First-principles data

Q: What does RPBE give for interstitial C segregated to the RuAl(110)/TiN(111) interface with N termination of the TiN (one solute atom per 1.64 nm², with TiN strained 1.7% and -1.2% to fit a 13:21 surface-cell match at 11.3° rotation) (remark: the same calculation in r2SCAN missed its lab check; an idealized interface, with no sites tried inside the TiN)?
A: The Rice-Wang change in the work of separation per solute atom (negative if embrittling) (solute on the RuAl fracture surface) is -0.77 eV.

Task: estimate the transition-state theory on HSE06-D3(BJ)//r2SCAN+rVV10 result for the reaction O-H* + Hf(NMe2)4 → O-Hf(NMe2)3* + HNMe2 (Hf(NMe2)4 = tetrakis(dimethylamido)hafnium) at a full inhibitor layer of methanethiol (bound by MeSH + OH* → CH3S* + H2O; 3.3 per nm²) on amorphous HfO2 with 6.7 OH per nm² (1.19 nm² cell, gas at 10 Pa) (remark: not checked against measurements; from a constrained structure, not a true saddle; one patch of a glass that a learned potential made; with estimated vibrations).
Answer: log10 of the reverse rate constant in s⁻¹ (250 °C) 11.7 and log10 of the reaction probability per collision (250 °C) 0.0

Task: estimate the PBEsol result for the band of the symmetric stretch of H bonded to Ge and Si (one mode per cell) at the reacting site after the step Ge2H6(g) → Ge2H5* + H* (at neighbouring atoms of two dimers in one row (bare Si and bare Si)) on clean Si(001)-(2×1) surface (slab model with a cell area of 2.4 nm²) (remark: not checked against measurements; the product may have lower forms; rough, from few k-points).
Answer: infrared intensity (per cell, summed over both in-plane directions) 80 km/mol

Q: What does PBE0-D3(BJ)//ωB97X-D3(BJ) give for the gas-phase ion-pair formation e⁻ + tBuCl → CH3CCl(CH2)CH3⁺ (rearranged) + H⁻ + e⁻ (parent molecule: tert-butyl chloride) (remark: not checked against measurements)?
A: The thermochemical threshold energy at 0 K is 10.51 eV.

Q: What does r2SCAN ΔSCF on r2SCAN+rVV10 geometries give for a C atom (in C2H5S; bonded to 2 H, C and S) of the adsorbed product of the step OH* + EtSH → SEt* + H2O on hydroxylated bixbyite In2O3(111) substrate with 3.4 × 10¹⁴ bridging OH groups/cm² (0.56 nm⁻² coverage) (remark: not checked against measurements; the product may have lower forms)?
A: The core-level C 1s binding-energy shift (relative to C bonded to 2 H, C and S in gaseous EtSH) is -1.91 eV, the initial-state part of the C 1s shift (relative to C bonded to 2 H, C and S in gaseous EtSH) is -0.40 eV and the final-state (screening) part of the C 1s shift (relative to C bonded to 2 H, C and S in gaseous EtSH) is -1.51 eV.

Q: What does harmonic transition-state theory on optB88-vdW//rev-vdW-DF2 give for Co(CO)2(NO)(a) → Co(CO)2(a) + NO(a), CoAl(110), Al/Co termination (remark: the same calculation in rev-vdW-DF2 missed its lab check on barriers)?
A: The log10 of the forward rate constant in s⁻¹ (200 °C) is 3.1, the log10 of the forward rate constant in s⁻¹ (300 °C) is 4.7, the log10 of the forward rate constant in s⁻¹ (400 °C) is 5.8 and the log10 of the backward rate constant in s⁻¹ (300 °C, per site at unit coverages) is 4.8.

Task: estimate the transition-state theory on HSE06-D3(BJ)//r2SCAN+rVV10 result for bis(ethylbenzene)molybdenum adsorbed on a full inhibitor layer of acetic acid (bound by AcOH + OH* → C2H3O2* + H2O; 5.4 per nm²) on a-Al2O3 with an OH site density of 7.2 sites/nm² (1.11 nm² periodic slab model) (remark: not checked against measurements; one patch of a glass that a learned potential made; the reference layer relaxed to a lower form; the slab has a lower form; with estimated vibrations).
Answer: Arrhenius activation energy of molecular desorption (250 °C) 0.68 eV, log10 of the rate constant of molecular desorption in s⁻¹ (150 °C) 10.4, log10 of the rate constant of molecular desorption in s⁻¹ (250 °C) 11.9 and log10 of the rate constant of molecular desorption in s⁻¹ (350 °C) 13.0

Q: What does PBEsol give for the band of the symmetric Si-H stretch of SiH2 bonded to I and N (one mode per cell) at the reacting site after the step N-H* + SiH2I2 → N-SiH2I* + HI on β-Si3N4(0001) with NH2 and NH coverages of 6.0 and 6.0 nm⁻² (slab model with a cell area of 1.5 nm²) (remark: the product may have lower forms)?
A: The mean length of the stretching bonds is 1.494 Å.

Task: estimate the r2SCAN ΔSCF on r2SCAN+rVV10 geometries result for a C atom (bonded to O and 2 C, and to W of the surface) of intact adsorbed acetone on bare W(110) (coverage 0.88 per nm²) (remark: its lab check passed, but had no case like this).
Answer: core-level C 1s binding energy (from the Fermi level, calibrated to one measured line) 285.09 eV

Q: What does r2SCAN+rVV10 give for an unsupported (110) nanosheet of 5 cation layers taken from cubic rock-salt GaN (Fm-3m) (uncovered surfaces) (remark: not checked against measurements; it may have no barrier to the lower form; only metastable)?
A: The mean bond length of N bound to 4 cations (at the surface) is 2.05 Å and the mean Bader charge of N bound to 4 cations (at the surface) is -1.44 e.

Q: What does a mean-field microkinetic model on r2SCAN+rVV10//rev-vdW-DF2 (worse than guessing on published processes) give for thermal ALD of Ru on Ru(0001) from RuOF4, then N2H4 (doses: 10 Pa for 2 s then 100 Pa for 10 s, with 5 s purges) (remark: this model missed its lab check; no growth of Ru; that may be false, as this functional puts deposition too far uphill)?
A: The net Ru growth per cycle (100 °C) is 0.00 atoms/nm².

Q: What does rev-vdW-DF2//r2SCAN+rVV10 give for the reaction O-[C2H6ClSi]* + Hf(NMe2)4 → O-Hf(NMe2)3* + [C2H6ClSi]NMe2 (Hf(NMe2)4 = tetrakis(dimethylamido)hafnium) at a full inhibitor layer of dichlorodimethylsilane (bound by SiMe2Cl2 + H* → SiC2H6Cl* + HCl; 2.8 per nm²), less one molecule per cell, on a-SiO2 with an OH site density of 4.1 sites/nm² (1.45 nm² periodic slab model) (remark: not checked against measurements; one patch of a glass that a learned potential made; the slab has a lower form)?
A: The reaction energy (from the separated reactants to the adsorbed products) is -0.33 eV and the reaction energy (from the separated reactants to the separated products) is -0.65 eV.

Q: What does r2SCAN+rVV10 give for the reaction MoO2(acac)2 → C10H13MoO6* + H* (by C-H scission; MoO2(acac)2 = bis(acetylacetonato)dioxomolybdenum) at a full inhibitor layer of bis(dimethylamino)dimethylsilane (bound by SiMe2(NMe2)2 → SiC6H17N2* + ½ H2; 2.0 per nm²) on bare Mo(110) (1.54 nm² cell) (remark: the inhibitors move aside, over an unknown barrier)?
A: The reacting C-H distance at the transition state is 1.54 Å, the reacting H-Mo distance at the transition state is 1.89 Å and the reacting C-Mo distance at the transition state is 2.63 Å.

Q: What does r²SCAN give for an O atom (bonded to 4 In; 2.94 Å from the defect) at interstitial H (charge +1; as a hydroxyl; nearest metals In at 2.6 Å, Ga at 2.6 Å, In at 2.7 Å, Ga at 2.7 Å and Ga at 3.0 Å) in amorphous multicomponent oxide with In, Ga and Zn cations in a mole ratio of 2:2:1 (remark: such values missed their lab check; a learned potential made the glass)?
A: The quadrupole coupling C_Q of ¹⁷O is 3.15 MHz and the field-gradient asymmetry η is 0.86.

Q: What does transition-state theory on optB88-vdW//r2SCAN+rVV10 give for the reaction Ru(dmbd)(CO)3 → Ru(dmbd)(CO)2* + CO (Ru(dmbd)(CO)3 = tricarbonyl(2,3-dimethylbutadiene)ruthenium) on a-Ta2O5 with an OH site density of 4.7 sites/nm² (10 Pa gas pressure, 1.27 nm² cell) (remark: r2SCAN+rVV10 missed its lab check on sticking probabilities; one patch of a glass that a learned potential made; other bonds change too; the slab has a lower form)?
A: The Arrhenius activation energy of the reaction from the adsorbed state (250 °C) is 1.66 eV, the log10 of the rate constant of the reaction from the adsorbed state in s⁻¹ (250 °C) is -2.5, the log10 of the reverse rate constant in s⁻¹ (250 °C) is 6.9 and the log10 of the reaction probability per collision (250 °C) is -9.2.

Task: estimate the ωB97M-V/SMD//B3LYP-D4 with 12 explicit outer waters plus a DLPNO-CCSD(T) correction found without them result for the aqueous protolytic equilibrium [MoO2(H2O)4]²⁺ ⇄ [MoO2(OH)(H2O)3]⁺ + H⁺ (remark: the same calculation in ωB97M-V/SMD missed its lab check; the method's mean absolute error on like measurements is 1.9 log units).
Answer: pKa at 25 °C -1.8

Q: What does r2SCAN + T-matrix give for a Na_Si center in 3C-CSi (charge state 0, 3 unpaired spins) (remark: not checked against measurements; leaves out scattering by the defect's spin or reorientation; the change in the bonds probably reaches beyond the atoms calculated)?
A: The resonant phonon-scattering frequency is 5.2 THz.

Task: estimate the HSE06 result for polar orthorhombic (Pca21) HfO2 with Si on 6.25% of the cation sites, with the dopants filling adjacent cation planes in turn, normal to the polar phase's c axis (stress-free, Hf30Si2O64 cell) (remark: not checked against measurements).
Answer: lattice constant a 5.284 Å, lattice constant b 5.018 Å and lattice constant c 5.048 Å

Q: What does r²SCAN give for asymmetric coincidence boundary in fcc Rh (Σ27, 35.4°, (1 -4 1)∥(-11 -4 5)) with an C interstitial (position 16 in the MLIP stability order of 129 sites (most stable = 1), coverage of 1.09 solute atoms per nm²) (remark: not checked against measurements)?
A: The segregation energy from its most stable site in bulk Rh (negative if bound) is -0.71 eV.

Task: estimate the HSE06-D3(BJ)//r2SCAN+rVV10 result for the reaction Sc(TMEDA)* + 3 F* → Sc vacancy + ScF3(TMEDA)(g) (TMEDA = tetramethylethylenediamine) at a top Sc atom (originally bonded to 5 F) on (100) ScF3 at the fivefold site (in-plane supercell area: 1.62 nm2) (remark: not checked against measurements; the vacancy's form may be peculiar to r2SCAN+rVV10).
Answer: desorption energy of the etch product 5.63 eV

Task: estimate the DD-RSH-CAM result for interstitial K in 2H-WS2 (space group P63/mmc).
Answer: distance from the K atom to its nearest neighbour, S (charge +1) 2.65 Å

Task: estimate the LAK on r2SCAN geometries result for F-43m GaAs with [Se_As] = 1.4×10²¹ cm⁻³ (6.25% of As sites) (neutral dopants on a regular lattice, r2SCAN cell of the dopant-free crystal, SOC off) (remark: the same calculation in HSE06 missed its lab check; the Fermi level is uncertain; the sampled k-points may miss some valleys).
Answer: Fermi level above the valence band edge 2.106 eV and rise of the absorption edge 0.759 eV

Task: estimate the r2SCAN with semicore states result for an O atom (bonded to 1 Ga and 3 Zn at 1.86 to 2.02 Å) in amorphous multicomponent oxide with In, Ga and Zn cations in a mole ratio of 3:1:2 (pristine, quenched model 5) (remark: such values missed their lab check; a learned potential made the glass).
Answer: quadrupole coupling C_Q of ¹⁷O -2.30 MHz

Q: What does r²SCAN give for AlAs (space group F-43m) (in tension along [110], other stresses relaxed)?
A: The transverse strain (along [001], at 15% tensile strain) is -8.1 %, the transverse strain (along [001], at 17.5% tensile strain) is -9.6 %, the transverse strain (along [001], at 20% tensile strain) is -11.2 %, the transverse strain (along [001], at 22.5% tensile strain) is -12.9 %, the transverse strain (along [001], at 25% tensile strain) is -14.6 % and the transverse strain (along [001], at 27.5% tensile strain) is -16.9 %.